DFT results

the reaction SiH3N(C(CH3)(NCH3))(CH3)* → Me-amd* + SiH3* on Ru(10-11), Me-amd: N,N'-dimethylacetamidinate
functional: harmonic transition-state theory on rev-vdW-DF2
remark: this method missed its lab check on barriers; it probably has a faster way to split; only an estimate, as no saddle converged; a reactant or product has no intact minimum
300 °C reverse rate constant per site at unit coverages, log10(k/s⁻¹): -22.3